DFT results

| Compound | Space group | Case | Functional | Remark | Formation energy E_f [eV] |
|---|---|---|---|---|---|
| Zr2NiAu3Al2 | P3m1, trigonal | neutral Al_Ni, vs. pure elements, 32 atoms/cell | SevenNet-0 (machine-learned potential) | - | 0.1 |
| Rb2Ti6O13 | C2/m, monoclinic | neutral Va_O (site 6 of 7), vs. pure elements, 42 atoms/cell | GAM | doubtful: it includes the strain energy of another functional's geometry | 4.7 |